First-principles data

Task: estimate the harmonic transition-state theory on r2SCAN+rVV10//rev-vdW-DF2 result for the reaction SiBr2I2* → SiBr2I* + I* on Si-terminated NbSi2(10-12) (remark: the same calculation in rev-vdW-DF2 missed its lab check on barriers).
Answer: log10 of the forward rate constant in s⁻¹ at 200 °C 11.6, log10 of the forward rate constant in s⁻¹ at 300 °C 11.8, log10 of the forward rate constant in s⁻¹ at 400 °C 11.9, log10 of the site-normalized backward rate constant in s⁻¹ at unit coverages, 300 °C -3.2 and reactive sticking coefficient at 300 °C (log10) -0.1

Task: estimate the PBE0-D3(BJ)//ωB97X-D3(BJ) result for dissociative electron attachment to gas-phase CCl yielding Cl⁻ and C (remark: not checked against measurements).
Answer: thermochemical onset at 0 K 0.79 eV